We ran r2SCAN on Ti on Ga's site at the Ga core of the 90° Shockley partial in GaAs [F-43m] (Burgers vector 1/6⟨112⟩, line along ⟨110⟩, glide plane (111), core structure: glide set, with the double-period reconstruction, one defect per 16.0 Å of line) (remark: this method missed its lab check in Si) and found that its defect–dislocation binding energy at EF = EV + 0.21 eV, positive for attraction is 0.61 eV and its defect–dislocation binding energy at EF = EV + 0.82 eV, positive for attraction is 0.48 eV.